First-principles data

At the HSE06 on r2SCAN geometries level, an In atom (bonded to 5 O; 2.58 Å from the defect) at an O vacancy (charge +2; the missing O was bonded to 2 In and 2 Zn; nearest metals Zn at 1.8 Å, In at 2.6 Å, Zn at 2.6 Å, In at 2.7 Å and In at 3.4 Å) in amorphous phase of In-Ga-Zn-O with 2:1:3 cation stoichiometry (remark: such values missed their lab check, which had only other elements; a learned potential made the glass; includes a lasting rearrangement of the glass) shows a ¹¹⁵In quadrupolar coupling constant C_Q of 296 MHz.
According to HSE06 on r2SCAN geometries, an In atom (bonded to 5 O; 3.57 Å from the defect) at interstitial H (charge -1; as a hydroxyl; nearest metals In at 2.5 Å, In at 2.6 Å, In at 2.8 Å, In at 2.9 Å and In at 3.0 Å) in amorphous In$_2$O$_3$ (remark: such values missed their lab check, which had only other elements; a learned potential made the glass; it may ionize in a larger cell; metals trap two of the electrons, and in HSE06 such forms are almost never as stable as charge +1; includes a lasting rearrangement of the glass) has a ¹¹⁵In quadrupolar coupling constant C_Q of 289 MHz.
At the DFT (r2SCAN) level, an In atom (bonded to 6 O; to 5 O without the defect; 2.49 Å from the defect) at an O vacancy (charge +2; the missing O was bonded to 1 In and 2 Ga; nearest metals Ga at 2.1 Å, Ga at 2.4 Å, In at 2.5 Å, Ga at 3.6 Å and Ga at 3.6 Å) in indium gallium oxide (amorphous, 1 In per 5 Ga) (remark: such values missed their lab check, which had only other elements; a learned potential made the glass; includes a lasting rearrangement of the glass) shows a ¹¹⁵In quadrupolar coupling constant C_Q of -276 MHz and an asymmetry parameter of the nuclear quadrupole interaction of 0.34.
At the DFT (r2SCAN) level, an In atom (bonded to 5 O; to 6 O without the defect; 3.60 Å from the defect) at interstitial H (charge -1; as H on metal; nearest metals Ga at 1.7 Å, In at 1.9 Å, Ga at 3.1 Å, Ga at 3.2 Å and In at 3.2 Å) in indium gallium oxide (amorphous, 1 In per 2 Ga) (remark: such values missed their lab check, which had only other elements; a learned potential made the glass; usually not the lowest form at this charge; includes a lasting rearrangement of the glass) shows a ¹¹⁵In quadrupolar coupling constant C_Q of 322 MHz and an asymmetry parameter of the nuclear quadrupole interaction of 0.81.
According to LAK on r2SCAN geometries, an In atom (bonded to 6 O; to 5 O without the defect; 3.84 Å from the defect) at an O vacancy holding one H (charge -1; as H on metal; the missing O was bonded to 3 In and 1 Zn; nearest metals In at 1.8 Å, In at 2.2 Å, Zn at 2.2 Å, In at 2.3 Å and Zn at 3.7 Å) in amorphous phase of In-Ga-Zn-O with 2:1:2 cation stoichiometry (remark: such values missed their lab check, which had only other elements; a learned potential made the glass; it may ionize in a larger cell; metals trap two of the electrons, and in HSE06 such forms are almost never as stable as charge +1) has a ¹¹⁵In quadrupolar coupling constant C_Q of -272 MHz.
According to HSE06 on r2SCAN geometries, an In atom (bonded to 6 O; 3.63 Å from the defect) at an O vacancy (charge +2; the missing O was bonded to 2 In and 1 Ga; nearest metals Ga at 1.9 Å, In at 2.5 Å, In at 2.8 Å, In at 3.2 Å and In at 3.6 Å) in indium gallium oxide (amorphous, 2 In per 1 Ga) (remark: such values missed their lab check, which had only other elements; a learned potential made the glass; includes a lasting rearrangement of the glass) has a ¹¹⁵In quadrupolar coupling constant C_Q of 196 MHz.
At the HSE06 on r2SCAN geometries level, an In atom (bonded to 6 O; 3.81 Å from the defect) at interstitial H (charge -1; as H on metal; nearest metals Zn at 1.6 Å, In at 1.8 Å, Zn at 2.4 Å, Zn at 2.9 Å and Zn at 3.1 Å) in indium zinc oxide (amorphous, 1 In per 2 Zn) (remark: such values missed their lab check, which had only other elements; a learned potential made the glass; usually not the lowest form at this charge) shows a ¹¹⁵In quadrupolar coupling constant C_Q of 241 MHz.
At the DFT (r2SCAN) level, an In atom (with a share of the trapped electrons; neighbours O at 2.06, 2.13 and 2.15 Å; nearest metal In at 2.84 Å; 3.14 Å from the defect) at interstitial H (charge -1; as a hydroxyl; nearest metals Zn at 2.5 Å, Zn at 2.6 Å, In at 2.7 Å, In at 2.8 Å and In at 3.1 Å) in amorphous phase of In-Ga-Zn-O with 1:3:6 cation stoichiometry (remark: such values missed their lab check, which had only other elements; a learned potential made the glass; metals trap two of the electrons, and in HSE06 such forms are almost never as stable as charge +1) shows a ¹¹⁵In quadrupolar coupling constant C_Q of 325 MHz and an asymmetry parameter of the nuclear quadrupole interaction of 0.13.
According to DFT (r2SCAN), an In atom (bonded to 6 O; 3.94 Å from the defect) at interstitial H (charge -1; as a hydroxyl; nearest metals In at 2.5 Å, In at 2.5 Å, In at 2.6 Å, In at 2.8 Å and Ga at 3.0 Å) in indium gallium oxide (amorphous, 1 In per 1 Ga) (remark: such values missed their lab check, which had only other elements; a learned potential made the glass; metals trap two of the electrons, and in HSE06 such forms are almost never as stable as charge +1; includes a lasting rearrangement of the glass; the sign means little, as η is near 1) has a ¹¹⁵In quadrupolar coupling constant C_Q of -110 MHz and an asymmetry parameter of the nuclear quadrupole interaction of 0.92.
According to LAK on r2SCAN geometries, an In atom (bonded to 6 O; 3.97 Å from the defect) at interstitial H (charge -1; as H on metal; nearest metals Zn at 1.7 Å, Zn at 1.8 Å, Zn at 2.8 Å, Zn at 3.0 Å and In at 3.0 Å) in amorphous phase of In-Ga-Zn-O with 1:1:2 cation stoichiometry (remark: such values missed their lab check, which had only other elements; a learned potential made the glass; usually not the lowest form at this charge) has a ¹¹⁵In quadrupolar coupling constant C_Q of 248 MHz.
According to LAK on r2SCAN geometries, an In atom (bonded to 4 O; to 5 O without the defect; 2.52 Å from the defect) at an O vacancy holding two H (charge +2; as one H on metal and a hydroxyl; the missing O was bonded to 2 In and 2 Zn; nearest metals Zn at 1.9 Å, Zn at 1.9 Å, In at 2.6 Å, In at 2.9 Å and Zn at 3.3 Å) in amorphous In-Zn oxide (In:Zn = 1:5) (remark: such values missed their lab check, which had only other elements; a learned potential made the glass; the sign means little, as η is near 1) has a ¹¹⁵In quadrupolar coupling constant C_Q of -257 MHz.
According to HSE06 on r2SCAN geometries, an In atom (bonded to 6 O at 2.12 to 2.37 Å) in indium zinc oxide (amorphous, 2 In per 1 Zn) (melt-quench model no. 4, without defects) (remark: such values missed their lab check, which had only other elements; a learned potential made the glass) has a ¹¹⁵In quadrupolar coupling constant C_Q of 241 MHz.
According to DFT (r2SCAN), an In atom (bonded to 6 O; 3.75 Å from the defect) at an O vacancy holding one H (charge -1; as H on metal; the missing O was bonded to 3 In; nearest metals In at 1.7 Å, In at 1.9 Å, In at 2.3 Å, Zn at 3.0 Å and In at 3.8 Å) in amorphous In-Zn oxide (In:Zn = 5:1) (remark: such values missed their lab check, which had only other elements; a learned potential made the glass; it may ionize in a larger cell; metals trap two of the electrons, and in HSE06 such forms are almost never as stable as charge +1) has a ¹¹⁵In quadrupolar coupling constant C_Q of 201 MHz and an asymmetry parameter of the nuclear quadrupole interaction of 0.61.
According to LAK on r2SCAN geometries, an In atom (bonded to 5 O; 3.16 Å from the defect) at an O vacancy (charge +2; the missing O was bonded to 1 In and 1 Ga; nearest metals In at 2.3 Å, Zn at 2.9 Å, Ga at 3.1 Å, In at 3.2 Å and In at 3.3 Å) in amorphous InGaZnO$_4$ generated with a cooling rate of 3 K/ps (remark: such values missed their lab check, which had only other elements; a learned potential made the glass; includes a lasting rearrangement of the glass) has a ¹¹⁵In quadrupolar coupling constant C_Q of 231 MHz.
According to HSE06 on r2SCAN geometries, an In atom (bonded to 5 O; 2.07 Å from the defect) at an O vacancy (charge +2; the missing O was bonded to 4 In; nearest metals In at 2.1 Å, In at 2.2 Å, In at 2.4 Å, In at 2.6 Å and In at 3.5 Å) in amorphous In-Ga oxide (In:Ga = 3:1) (remark: such values missed their lab check, which had only other elements; a learned potential made the glass; the structure isn't a minimum in HSE06; the sign means little, as η is near 1) has a ¹¹⁵In quadrupolar coupling constant C_Q of 332 MHz.
At the LAK on r2SCAN geometries level, an In atom (with a share of the trapped electrons; neighbours O at 2.19, 2.23, 2.25 and 2.26 Å; nearest metal Ga at 2.61 Å; 1.61 Å from the defect) at an O vacancy (charge 0; the missing O was bonded to 1 In and 2 Ga; nearest metals In at 1.6 Å, Ga at 1.7 Å, Ga at 2.2 Å, Zn at 3.4 Å and Zn at 3.5 Å) in amorphous phase of In-Ga-Zn-O with 2:1:1 cation stoichiometry (remark: such values missed their lab check, which had only other elements; a learned potential made the glass) shows a ¹¹⁵In quadrupolar coupling constant C_Q of 246 MHz and an asymmetry parameter of the nuclear quadrupole interaction of 0.79.
At the LAK on r2SCAN geometries level, an In atom (bonded to 4 O; to 5 O without the defect; 3.52 Å from the defect) at two interstitial H from a split H2 (charge 0; as one H on metal and a hydroxyl; the metals nearest to either H are Zn at 1.7 Å, Zn at 1.8 Å, In at 2.7 Å, Zn at 2.7 Å and Zn at 2.7 Å) in amorphous phase of In-Ga-Zn-O with 5:1:6 cation stoichiometry (remark: such values missed their lab check, which had only other elements; a learned potential made the glass) shows a ¹¹⁵In quadrupolar coupling constant C_Q of -101 MHz.
According to HSE06 on r2SCAN geometries, an In atom (bonded to 6 O; 3.57 Å from the defect) at interstitial H (charge -1; as H on metal; nearest metals Zn at 1.6 Å, Ga at 1.8 Å, In at 3.1 Å, In at 3.3 Å and In at 3.3 Å) in amorphous phase of In-Ga-Zn-O with 3:1:1 cation stoichiometry (remark: such values missed their lab check, which had only other elements; a learned potential made the glass; usually not the lowest form at this charge) has a ¹¹⁵In quadrupolar coupling constant C_Q of -140 MHz.
At the HSE06 on r2SCAN geometries level, an In atom (bonded to 6 O at 2.10 to 2.22 Å) in indium zinc oxide (amorphous, 1 In per 1 Zn) (melt-quench model no. 7, without defects) (remark: such values missed their lab check, which had only other elements; a learned potential made the glass) shows a ¹¹⁵In quadrupolar coupling constant C_Q of 109 MHz.
At the LAK on r2SCAN geometries level, an In atom (bonded to 4 O and 1 H; to 5 O without the defect; 1.87 Å from the defect) at an O vacancy holding one H (charge -1; as H on metal; the missing O was bonded to 2 In, 1 Ga and 1 Zn; nearest metals In at 1.7 Å, Ga at 1.8 Å, Zn at 2.3 Å, In at 2.5 Å and Zn at 3.8 Å) in amorphous phase of In-Ga-Zn-O with 4:1:1 cation stoichiometry (remark: such values missed their lab check, which had only other elements; a learned potential made the glass; metals trap two of the electrons, and in HSE06 such forms are almost never as stable as charge +1) shows a ¹¹⁵In quadrupolar coupling constant C_Q of 295 MHz.
At the HSE06 on r2SCAN geometries level, an In atom (bonded to 6 O; 3.31 Å from the defect) at interstitial H (charge -1; as H on metal; nearest metals In at 2.0 Å, In at 2.0 Å, Ga at 2.6 Å, Zn at 3.2 Å and In at 3.3 Å) in amorphous phase of In-Ga-Zn-O with 2:3:1 cation stoichiometry (remark: such values missed their lab check, which had only other elements; a learned potential made the glass; usually not the lowest form at this charge) shows a ¹¹⁵In quadrupolar coupling constant C_Q of -116 MHz.
According to DFT (r2SCAN), an In atom (bonded to 5 O and 1 H; to 6 O without the defect; 1.87 Å from the defect) at interstitial H (charge -1; as H on metal; nearest metals Ga at 1.8 Å, In at 1.9 Å, Ga at 2.2 Å, Ga at 3.2 Å and Ga at 3.3 Å) in amorphous phase of In-Ga-Zn-O with 1:4:1 cation stoichiometry (remark: such values missed their lab check, which had only other elements; a learned potential made the glass; usually not the lowest form at this charge; includes a lasting rearrangement of the glass) has a ¹¹⁵In quadrupolar coupling constant C_Q of -161 MHz and an asymmetry parameter of the nuclear quadrupole interaction of 0.71.
According to LAK on r2SCAN geometries, an In atom (bonded to 5 O; 3.25 Å from the defect) at an O vacancy holding one H (charge +1; as H on metal; the missing O was bonded to 1 In and 2 Zn; nearest metals Zn at 1.9 Å, Zn at 2.0 Å, In at 2.1 Å, In at 3.3 Å and Ga at 3.4 Å) in amorphous In-Ga-Zn oxide (In:Ga:Zn = 3:1:2) (remark: such values missed their lab check, which had only other elements; a learned potential made the glass) has a ¹¹⁵In quadrupolar coupling constant C_Q of -184 MHz.
According to HSE06 on r2SCAN geometries, an In atom (bonded to 6 O; to 5 O without the defect; 3.64 Å from the defect) at an O vacancy with one H 2.7 Å away (charge -1; as H on metal; the missing O was bonded to 3 In; the metals nearest to the vacant site are Ga at 1.6 Å, In at 2.1 Å, In at 2.1 Å, In at 2.2 Å and In at 3.9 Å) in amorphous In-Ga-Zn oxide (In:Ga:Zn = 10:1:1) (remark: such values missed their lab check, which had only other elements; a learned potential made the glass; it may ionize in a larger cell; metals trap two of the electrons, and in HSE06 such forms are almost never as stable as charge +1) has a ¹¹⁵In quadrupolar coupling constant C_Q of -161 MHz.
According to LAK on r2SCAN geometries, an In atom (bonded to 6 O; 2.85 Å from the defect) at an O vacancy (charge +2; the missing O was bonded to 1 In and 2 Ga; nearest metals In at 2.3 Å, Ga at 2.3 Å, Ga at 2.4 Å, In at 2.9 Å and In at 3.4 Å) in amorphous In-Ga-Zn oxide (In:Ga:Zn = 3:2:1) (remark: such values missed their lab check, which had only other elements; a learned potential made the glass; includes a lasting rearrangement of the glass) has a ¹¹⁵In quadrupolar coupling constant C_Q of -210 MHz.
According to DFT (r2SCAN), an In atom (bonded to 5 O; 3.55 Å from the defect) at an O vacancy with one H 3.9 Å away (charge -1; as H on metal; the missing O was bonded to 1 In, 2 Ga and 1 Zn; the metals nearest to the vacant site are Ga at 1.8 Å, In at 2.0 Å, In at 2.2 Å, Zn at 2.5 Å and In at 3.2 Å) in amorphous phase of In-Ga-Zn-O with 1:2:1 cation stoichiometry (remark: such values missed their lab check, which had only other elements; a learned potential made the glass; the structure isn't a minimum in HSE06; metals trap two of the electrons, and in HSE06 such forms are almost never as stable as charge +1) has a ¹¹⁵In quadrupolar coupling constant C_Q of 314 MHz and an asymmetry parameter of the nuclear quadrupole interaction of 0.43.
According to HSE06 on r2SCAN geometries, an In atom (bonded to 5 O; 3.65 Å from the defect) at interstitial H (charge -1; as H on metal; nearest metals In at 1.8 Å, Zn at 2.5 Å, Zn at 2.6 Å, Zn at 2.7 Å and Zn at 3.2 Å) in indium zinc oxide (amorphous, 1 In per 3 Zn) (remark: such values missed their lab check, which had only other elements; a learned potential made the glass; usually not the lowest form at this charge) has a ¹¹⁵In quadrupolar coupling constant C_Q of -141 MHz.
At the LAK on r2SCAN geometries level, an In atom (bonded to 6 O; 3.61 Å from the defect) at interstitial H (charge -1; as a hydroxyl; nearest metals Zn at 2.3 Å, Zn at 2.4 Å, Ga at 2.6 Å, In at 2.6 Å and In at 3.0 Å) in amorphous In-Ga-Zn oxide (In:Ga:Zn = 1:3:2) (remark: such values missed their lab check, which had only other elements; a learned potential made the glass; metals trap two of the electrons, and in HSE06 such forms are almost never as stable as charge +1) shows a ¹¹⁵In quadrupolar coupling constant C_Q of 112 MHz.